Computed values

## antifluorite Li$_2$Te in No. 225, substitutional As on the Te site (As$_{\mathrm{Te}}$), 6.25% As
PBEsol results
a-axis length: 6.416 angstrom
mean distance between the dopant and its 8 nearest neighbours: 2.620 angstrom
volume change per atom: -1.445 %

## Ti$_4$CN$_3$ in No. 47, substitutional O on the N site (O$_{\mathrm{N}}$) (site 2 of 2), 16.7% O
PBEsol results
a-axis length: 2.988 angstrom
length of lattice vector b: 4.232 angstrom
unit cell dimension c: 6.005 angstrom
mean distance between the dopant and its 6 nearest neighbours: 2.195 angstrom
volume change per atom: 0.595 %

## Li in Fm-3m
PBEsol results
a-axis length: 4.308 angstrom
theoretical density: 0.577 g cm⁻³
average nearest-neighbor distance ⟨d$_{NN}$⟩: 3.046 angstrom
Li–neighbour distance averaged over the 12 closest atoms: 3.046 angstrom
measured: a = 4.4 Å (fcc A1, cold-worked at 78 K), density = 0.5445 g/cm³ (ccp, 78 K)

## Ta$_2$O$_5$ in No. 65, substitutional Nb on the Ta site (Nb$_{\mathrm{Ta}}$), 1 in 8
PBEsol results
a-axis length: 3.844 angstrom
length of lattice vector b: 13.02 angstrom
unit cell dimension c: 3.864 angstrom
mean distance between the dopant and its 6 nearest neighbours: 1.994 angstrom
volume change per atom: -0.081 %

## Pb$_3$Y$_5$ in No. 193
r²SCAN results
a-axis length: 9.030 angstrom
unit cell dimension c: 6.661 angstrom

## InSe in Pnnm
PBEsol results
a-axis length: 4.464 angstrom
length of lattice vector b: 11.06 angstrom
unit cell dimension c: 4.134 angstrom
theoretical density: 6.306 g cm⁻³
average nearest-neighbor distance ⟨d$_{NN}$⟩: 2.646 angstrom
minimum distance between any two atoms: 2.646 angstrom
measured: InSe (phase not stated): density = 5.55 g/cm³

## MoTiN$_2$ in No. 187, substitutional O on the N site (O$_{\mathrm{N}}$), 1 in 18
PBEsol results
a-axis length: 2.873 angstrom
unit cell dimension c: 5.348 angstrom
mean distance between the dopant and its 6 nearest neighbours: 2.179 angstrom
volume change per atom: 0.335 %

## HfWCN in P3m1, B substituting for C, 1 in 9
r²SCAN results
a-axis length: 2.995 angstrom
unit cell dimension c: 5.789 angstrom
mean distance between the dopant and its 6 nearest neighbours: 2.269 angstrom
volume change per atom: 0.596 %

## ZrTiGe2O8 in Immm, Bi substituting for Ge, 1 in 6
PBE results
a-axis length: 6.119 angstrom
length of lattice vector b: 6.638 angstrom
unit cell dimension c: 6.690 angstrom
mean distance between the dopant and its 6 nearest neighbours: 2.202 angstrom
volume change per atom: 4.117 %

## SnHfSe$_4$, two-dimensional crystal
PBEsol results
a-axis length: 3.690 angstrom
length of lattice vector b: 6.665 angstrom
vertical distance between the top and bottom atoms: 3.179 angstrom

## GeSb$_2$Te$_4$ in No. 166, substitutional Sn on the Ge site (Sn$_{\mathrm{Ge}}$), 1 in 4
r²SCAN results
a-axis length: 4.326 angstrom
unit cell dimension c: 39.20 angstrom
mean distance between the dopant and its 6 nearest neighbours: 3.054 angstrom
volume change per atom: 1.309 %

## In5P2As3 in Cm
PBEsol results
a-axis length: 7.358 angstrom
length of lattice vector b: 4.248 angstrom
unit cell dimension c: 17.50 angstrom